Simulation summary

With r2SCAN meta-GGA, we obtain for a (0001)-oriented surface of NiTc3 [P6_3/mmc, hexagonal] a non-dissociative H2O adsorption energy with the r2SCAN functional of -0.49 eV.

Calculations on ZrOS [P2_13, cubic] with HSE06 hybrid DFT yield a calculated smallest valence-to-conduction band separation at the same k-point of 4.26 eV, a calculated E_gap with SO coupling of 3.49 eV, a theoretical density of 4.99 g/cm^3 and a formation energy ΔEcp relative to the most competing phases of -21 meV atom⁻¹. Measurements on it find a density of 4.87 g/cm³ (cubic).

Calculations on Tb3B2N4 [Immm, orthorhombic] with r2SCAN meta-GGA yield an elongation of the Wulff polyhedron of 1.28, a Wulff shape flatness of 1.123, a largest {hkl} Wulff area fraction of 30 %, an average surface energy γ_avg of the Wulff particle of 1.65 J m-2, an E_form (5 nm NP) of -1.478 eV per atom and a degree of sphericity of the equilibrium crystal habit of 0.92.

With r2SCAN meta-GGA, we obtain for a (11-20)-oriented surface of SnScH [P-6m2, hexagonal] a surface energy of 0.96 J m-2.